Computed values

Within rVV10, SiSeSF5 (Cm) is found to have a density of states within about 0.4 eV of the Fermi level of 0.156 states/eV per atom, a shear modulus (Hill average) of 17.42 GPa, a Young's modulus (Hill average) of 45.10 GPa, a highest zone-centre vibration of the computed cell of 777.1 cm⁻¹ and a Poisson's ratio (Hill average) of 0.294.

Within WC, CuPdCs<sub>2</sub>Cl<sub>6</sub> (I4/mmm) is found to have a density of states within about 0.4 eV of the Fermi level of 0.341 states/eV per atom.

Sn2GeSi9 (P3m1) (+1.2% uniaxial strain along [0001]) was studied in DFT-PBEsol, where its density of states within about 0.4 eV of the Fermi level equals 0.144 states/eV per atom, its energy relative to the unstrained cell equals 1.534 meV/atom and its uniaxial stress, positive in tension equals 1.811 GPa.

C<sub>2</sub>GeSi<sub>9</sub> (P3m1) was studied in HSE12, where its density of states within about 0.4 eV of the Fermi level equals 0.026 states/eV per atom.